Calculated properties

compound, case, functional, remark, result
"GaN(0001) with three NH2 and one NH3 per four outermost Ga atoms, one on each", -, HSE06 ΔSCF on r²SCAN+rVV10 geometries, "its lab check passed, but had no case like this; the slab has an unscreened polarization field", "interior N 1s BE (depth ≈ 6 Å, vs. E_vac, one-point calibration to experiment) 401.04 eV"
α-PbO2 phase of TiO2 with 1 Be substituting for Ti and 2 F for O per 16-formula-unit cell, "relaxed to zero stress, lowest-energy configuration sampled", LDA, the same calculation in r2SCAN+rVV10 missed its lab check; the rutile cell is partly reconstructed; the rutile cell can't hold a distortion that may lower it; the α-PbO2-type cell is partly reconstructed; these methods wrongly put other TiO2 phases below rutile; the α-PbO2-type cell's phonons weren't tested, energy relative to rutile -14.3 meV per formula unit